Simulation summary

1. (1 1 0) cubic EuB₆ surface in Pm-3m, 8.8 Å film: r²SCAN+rVV10 vacuum work function 5.13 eV [experimental value: EuB6 (Pm-3m): work function = 4.89 eV (298 K)]
2. (0 0 1) Pt2Mo-type VNi₂ surface in Immm, 11.3 Å film: WC electronic DOS in a window of about ±0.2 eV centered on the Fermi energy 1.208 states/eV per atom
3. CdI2-type H₂ZnO₂, atomically thin sheet, 2 layers: revPBE+D3(BJ) calculated minimum direct band gap 2.594 eV
4. Li2HfO3 in C2/m, (100) surface, 14.0 Å film: LDA average nearest-neighbor distance ⟨d_NN⟩ 1.972 Å, slab thickness between the outermost nuclei 12.03 Å, minimum nearest-neighbour distance 1.871 Å
5. monoclinic ordered Sn₀.₅Ge₀.₅Se₂ in C2/m: HSEsol (remark: doubtful: the step to a band edge, which was taken from another method's bands, may not hold here) calculated energy band gap 0.57 eV
6. trigonal Zn₆S₅Se in P3m1, neutral S-site vacancy (VS) (site 5 of 5), 36-atom cell, from the pure elements: PBE energy of formation 3.56 eV
7. rhombohedral ScBi₂AlO₆ in R3, neutral O-site vacancy (VO) (next to 1 Al), 30-atom cell, from the pure elements: PBEsol energy of formation 4.57 eV
8. (0 0 1) β-ZrSi surface in Cmcm, 13.2 Å film: LDA vacuum work function 3.84 eV